rhombohedral Hf$_{5}$N$_{6}$Nb (R32, no. 155), Sn on the Hf site ($\mathrm{Sn_{Hf}}$) (site 2 of 2), dopant: Sn, 20% by HSE06 => near-Fermi-level density of states (DOS, window half-width ≈ 0.4 eV) 0.185 states/eV per atom
Sr3PdP4 (Immm), Ba substituting for Sr (8-fold site), 1 in 12 by PBEsol => near-Fermi-level density of states (DOS, window half-width ≈ 0.4 eV) 0.302 states/eV per atom
monoclinic Ga$_{5}$InMg$_{6}$ (C2/m, no. 12) by optB86b-vdW => near-Fermi-level density of states (DOS, window half-width ≈ 0.4 eV) 0.355 states/eV per atom
tetragonal AlCdMn$_{2}$Ni$_{12}$ (I4/mmm, no. 139) by PBEsol => near-Fermi-level density of states (DOS, window half-width ≈ 0.4 eV) 1.159 states/eV per atom, spin polarization near the Fermi level -3.52 %, largest atomic spin magnetic moment 3.006 μ_B, energy relative to the composition-weighted average of MnNi$_{6}$Cd and MnNi$_{6}$Al in their P4/mmm forms 2.316 meV/atom